Calculated properties

When the recoil ejection of O from the surface of initially bare TiN(100), then modified (N replaced by 2 O: 8.4 per nm²) (outermost surface O, 2-fold coordinated to Ti, kicked straight out along the normal, lateral cell area 0.71 nm², 0 K) is calculated with DFT-r2SCAN, the mean length of its O-Ti bonds to the surface (before the kick) is 1.83 Å, the pre-kick Bader charge of the kicked O is -1.13 e and the pre-recoil average Bader net charge of the titanium atoms bonded to it is 2.14 e.